Computed values

crystal	system	theory	remark	IR intensity per cell from the dynamic dipole normal to the surface [km/mol]
α-cristobalite SiO2(101) with 4.9 single silanols per nm²	band of the torsion of OH bonded to Hf (one mode per cell) at the reacting site after the step O-Hf(NEtMe)(OH)2* + H2O → O-Hf(OH)3* + HNEtMe (earlier: Hf(NEtMe)4 binds at O-H and loses NEtMe as HNEtMe, then H2O replaces the grafted group's NEtMe with OH, releasing HNEtMe (twice)), 1.6 nm² cell	PBEsol	not checked against measurements; the product may have lower forms; less sure, as it couples to atoms that were held	15